Computed values

Within r²SCAN-D4//ωB97X-D3(BJ), the gas-phase protolysis HfI4 + CH3CH(CH3)OH → Hf(CH3CH(CH3)O)I3 + HI (remark: the same calculation in ωB97M-V missed its lab check on transition metals' reaction enthalpies) is found to have a reaction enthalpy at 298 K of -31.8 kJ/mol.

A surface Al atom (bonded to 3 N and F; 1.8 Å below the adsorbate-free surface's top heavy atom; one of 2 alike) beside intact adsorbed NH3 on AlN(0001), with three F for every four top Al atoms (coverage 1.00 per nm²) was studied in r²SCAN+rVV10 (remark: the slab has an unscreened polarization field; a bond of the surface opens), where its shortest bond length Al-N equals 1.86 Å, its longest bond length Al-N equals 1.91 Å and its bond length Al-F equals 1.92 Å.

Within r²SCAN, an Ag_Nb center in NbN in P-6m2 is found to have a Bader charge of Ag of 0.30 e, a magnetic moment of Ag of 0 μB, a relaxation volume of 2.0 Å³, a shortest Ag-N distance of 2.39 Å and a shortest Ag-Nb distance of 2.81 Å.

Within r²SCAN on HSE06 geometries, Zr_Si–B_Si in alpha-quartz SiO2 (charge 0, spin 1/2, about C1 symmetry, nucleus: O with 1 B at 1.49 Å and 1 Si at 1.64 Å, 2.09 Å from the atom with the most spin) is found to have a quadrupole coupling eQVzz/h of ¹⁷O of 7.60 MHz and a net spin on the atom (in its Voronoi cell) of 0.383 electrons.

Within harmonic transition-state theory on RPBE//rev-vdW-DF2, the reaction HfCpCl2* → HfCpCl* + Cl* on Hf/N-terminated HfN(100) is found to have a log10 of the forward rate constant in s⁻¹ (200 °C) of 6.7, a log10 of the forward rate constant in s⁻¹ (300 °C) of 7.7, a log10 of the forward rate constant in s⁻¹ (400 °C) of 8.3 and a log10 of the backward rate constant in s⁻¹ (300 °C, per site at unit coverages) of 6.3.

a single Nb adatom at a B step (with a triangular microfacet) of Ru(0001) was studied in transition-state theory on RPBE with PBEsol's prefactor (remark: the same calculation in r2SCAN+rVV10 missed its lab check on barriers), where its rate per path of descending the step by a hop (25 °C) equals 0.0025 s⁻¹, its rate per path of descending the step by a hop (100 °C) equals 2.5 s⁻¹, its rate per path of descending the step by a hop (250 °C) equals 6800 s⁻¹ and its rate per path of descending the step by a hop (400 °C) equals 540000 s⁻¹.

Within r²SCAN, an O atom (bonded to 4 In; 2.23 Å from the defect) at interstitial H (charge -1; as a hydroxyl; nearest metals Ga at 2.3 Å, In at 2.6 Å, In at 2.8 Å, In at 2.8 Å and Ga at 3.0 Å) in amorphous InGaZnO_x (In/Ga/Zn molar ratio 3/1/2) (remark: not checked against measurements; a learned potential made the glass; it may ionize in a larger cell; metals trap two of the electrons, and in HSE06 such forms are almost never as stable as charge +1; without the cell's charged background, about 0.2 eV higher per unit of positive charge; with the core hole its sign may differ) is found to have an initial-state O 1s binding-energy shift (relative to its element's mean in the defect-free film) of -0.11 eV and an initial-state O 1s binding-energy shift (relative to the same atom without the defect) of 0.05 eV.

Within GGA-PBEsol, layered hexagonal (held flat) AlN with Zn on 16.7% of the cation sites and Si on 16.7% of the cation sites (clamped to the wurtzite phase's (0001) plane at -1% biaxial strain, one quasi-random Al32Zn8Si8N48 cell) (remark: not checked against measurements) is found to have a lattice constant a of 3.074 Å and a lattice constant c of 4.709 Å.

Within optB88-vdW//rev-vdW-DF2, CH3CH2O adsorbed on Mo(110) precovered with 2.3 (Cp) per nm² (1.75 nm² cell) (remark: the same calculation in rev-vdW-DF2 missed its lab check on clean surfaces) is found to have a formation energy (against CH4(g), H2O(g) and H2(g)) of -0.14 eV.

Within optB88-vdW//rev-vdW-DF2, the reaction SiH3SiH* → SiH3* + SiH* on Si-terminated HfSi(210) (axes b < c < a) (remark: the same calculation in rev-vdW-DF2 missed its lab check; an adsorbate has partly split) is found to have an activation barrier from the adsorbed reactant of 0.72 eV.

gaseous CHCl=CHCl (name: (Z)-1,2-dichloroethylene) was studied in binary-encounter-Bethe (BEB) theory on G0W0 levels//ωB97X-D3(BJ) (remark: not checked against measurements), where its electron energy at the peak of the ionization cross section equals 70 eV.

Within DD-PBE0 on HSE06 geometries, Lu_Hf–In_Hf in m-HfO2 (charge -1, spin 1/2, about C1 symmetry, nucleus: In with 7 O at 2.11 to 2.38 Å, part of the defect, 2.28 Å from the atom with the most spin) (remark: this charge is never the stable one; the isotropic part lacks core polarization) is found to have an isotropic ¹¹⁵In hyperfine coupling a of -54.9 MHz and an axial ¹¹⁵In hyperfine coupling b (A∥ = a + 2b) of -1.10 MHz.

a free-standing (001) film of 6 cation layers cut from antipolar orthorhombic (Pbca) Hf0.5Zr0.5O2 (indexed on a 10.0 × 5.2 × 5.1 Å cell, Hf and Zr in alternate planes, bare, doped with 1 Si for Hf per 53 Å² cell, dopants in the middle layers) was studied in r²SCAN+rVV10 (remark: not checked against measurements), where its mean change on doping in the bond vectors of cation layer 1 (counted from the surface, mean of both faces) equals 0.05 Å, its mean change on doping in the bond vectors of cation layer 2 (counted from the surface, mean of both faces) equals 0.12 Å and its mean change on doping in the bond vectors of cation layer 3 (counted from the surface, mean of both faces) equals 0.18 Å.

A Ga atom (bonded to 4 O; 2.41 Å from the defect) at interstitial H (charge +1; as a hydroxyl; nearest metals Ga at 2.2 Å, Ga at 2.4 Å, Ga at 2.6 Å, Ga at 3.1 Å and Zn at 3.3 Å) in amorphous gallium-zinc oxide (2:1 Ga:Zn) was studied in r²SCAN (remark: not checked against measurements; a learned potential made the glass; without the cell's charged background, about 0.2 eV higher per unit of positive charge; with the core hole its sign may differ), where its initial-state Ga 1s binding-energy shift (relative to its element's mean in the defect-free film) equals 0.05 eV and its initial-state Ga 1s binding-energy shift (relative to the same atom without the defect) equals 0.11 eV.

The etch step (*Si)SiCl3 + HCl(g) → *SiH + SiCl4(g) (HCl breaking the last Si-Si back bond; once the site has reacted with 2 HCl) on Cl-terminated Si0.5Ge0.5(100)-(2×1) with one Cl per dimer atom (Si site with initial bond lengths Si–Cl 2.04, 2.04, 2.04 Å and Si–Si 2.38 Å, 2.38 Å bond cleaved, 1.22 nm² cell) was studied in RPBE//r²SCAN+rVV10 (remark: not checked against measurements; includes the strain of a crowded layer; one random arrangement of the alloy), where its adsorption energy before reaction (negative if bound) equals 0.06 eV.

Within r²SCAN with half a core hole, the mean spectrum of 8 random O atoms in amorphous InGaZnO4 (cooled at 3 K/ps) (defect-free, quenched sample 5, 1 eV broadening, energy scale calibrated to ZnO's measured peak) (remark: such values missed their lab check; a learned potential made the glass) is found to have an onset of the O K-edge absorption (where the cross-section reaches 0.25 Mb) of 531.84 eV, a centroid of the O K-edge absorption (over 528 to 548 eV) of 538.90 eV, a peak energy of the O K-edge absorption (1st of 2 peaks) of 535.2 eV and a peak energy of the O K-edge absorption (2nd of 2 peaks) of 537.3 eV.